Calculated properties

* NiAuSn8 [C222], +2% biaxial strain in the (001) plane: PBE mean density of states in a window of roughly ±0.2 eV centred on E_F 0.485 states/eV per atom, average in-plane normal stress (+ tensile, − compressive) 1.661 GPa
* CsAgF3 [I4/mcm], (100) biaxial strain, ε_∥ = -3.6%, ε_⊥ = 0: PBE mean density of states in a window of roughly ±0.2 eV centred on E_F 0.206 states/eV per atom, E(ε) − E(0) 17.98 meV/atom, average in-plane normal stress (+ tensile, − compressive) -4.419 GPa
* BiSbTe3 [R3m], 6 GPa: WC (remark: doubtful: the k-mesh, or the interpolation on it, may be too coarse) mean density of states in a window of roughly ±0.2 eV centred on E_F 0.357 states/eV per atom
* MgRuP2 [R3m]: vdW-DF (remark: doubtful: the average over energy may be far from the value at the Fermi level itself, and can even change the other way) mean density of states in a window of roughly ±0.2 eV centred on E_F 0.916 states/eV per atom
* Co2NiSi6 [P-3m1], 6 GPa: PBEsol mean density of states in a window of roughly ±0.2 eV centred on E_F 0.210 states/eV per atom
* SrAu5 [P6/mmm], uniaxially strained by +1.5% along [0001]: PW91 mean density of states in a window of roughly ±0.2 eV centred on E_F 0.322 states/eV per atom
* SrReSbBi [I4/mmm]: PBEsol mean density of states in a window of roughly ±0.2 eV centred on E_F 0.689 states/eV per atom
* WMoCSi [P3m1]: PBEsol mean density of states in a window of roughly ±0.2 eV centred on E_F 0.352 states/eV per atom, average v_F 4.358 10⁵ m/s, isotropic shear modulus μ (Hill approximation) 171.1 GPa, VRH Young's modulus 428.2 GPa, elastic modulus C11 446.4 GPa, elastic modulus C12 179.8 GPa
* TiWSi4 [Amm2], -3.6% strain along the [001] axis, no transverse cell relaxation: r²SCAN mean density of states in a window of roughly ±0.2 eV centred on E_F 0.459 states/eV per atom, E(ε) − E(0) 15.55 meV/atom, longitudinal stress in uniaxial tension (+) or compression (−) -10.59 GPa
* Fe [Fm-3m]: PBEsol (remark: doubtful) mean density of states in a window of roughly ±0.2 eV centred on E_F 1.591 states/eV per atom, average v_F 3.807 10⁵ m/s, isotropic shear modulus μ (Hill approximation) 191.9 GPa, VRH Young's modulus 479.2 GPa, elastic modulus C11 471.2 GPa, elastic modulus C12 240.2 GPa; vs expt.: Fe (Im-3m): Young's modulus 210 GPa (welded); Fe (α bcc, Im-3m): shear modulus 82 GPa
* TiNbSi4 [Amm2]: PBEsol mean density of states in a window of roughly ±0.2 eV centred on E_F 0.441 states/eV per atom
* VPtNi [Pmmm], (001) biaxial strain, ε = -1.5%: PBEsol mean density of states in a window of roughly ±0.2 eV centred on E_F 0.763 states/eV per atom, E(ε) − E(0) 8.781 meV/atom, average in-plane normal stress (+ tensile, − compressive) -7.524 GPa
* Au2Ag3In3 [Pmm2], uniaxially strained by -1.5% along [100]: vdW-DF-cx mean density of states in a window of roughly ±0.2 eV centred on E_F 0.261 states/eV per atom
* elemental silicon-II: LDA mean density of states in a window of roughly ±0.2 eV centred on E_F 0.346 states/eV per atom, average v_F 12.76 10⁵ m/s
* Mn3Ru3In2C2 [P4mm]: LDA mean density of states in a window of roughly ±0.2 eV centred on E_F 0.780 states/eV per atom, electron spin polarization in an energy window around E_F -11.40 %, maximum spin magnetic moment on a single atom 2.182 μ_B
* Mg2Sb [I4/mmm]: r²SCAN mean density of states in a window of roughly ±0.2 eV centred on E_F 0.227 states/eV per atom
* TiWGe2Si2 [C2]: LDA mean density of states in a window of roughly ±0.2 eV centred on E_F 0.413 states/eV per atom
* In2Ga2N3Sb [P3m1]: PBE mean density of states in a window of roughly ±0.2 eV centred on E_F 0.167 states/eV per atom
* CrW2CN2 [Amm2]: PBE mean density of states in a window of roughly ±0.2 eV centred on E_F 0.447 states/eV per atom
* VSeTe, two-dimensional (2D) nanosheet: PBEsol (remark: doubtful) mean density of states in a window of roughly ±0.2 eV centred on E_F 0.412 states/eV per atom, electron spin polarization in an energy window around E_F -12.02 %
* MoWN2 [P-6m2], +2.4% biaxial strain in the (10-10) plane: PBEsol mean density of states in a window of roughly ±0.2 eV centred on E_F 0.560 states/eV per atom, E(ε) − E(0) 26.91 meV/atom, average in-plane normal stress (+ tensile, − compressive) 17.28 GPa
* Sr2Ag2AsSb [P-6m2]: PBE (remark: doubtful) mean density of states in a window of roughly ±0.2 eV centred on E_F 0.027 states/eV per atom
* SrAg2 [Imma], (001) biaxial strain, ε = +3%: PW91 mean density of states in a window of roughly ±0.2 eV centred on E_F 0.394 states/eV per atom
* NbV2Si6 [C222], 4 GPa: LDA mean density of states in a window of roughly ±0.2 eV centred on E_F 0.486 states/eV per atom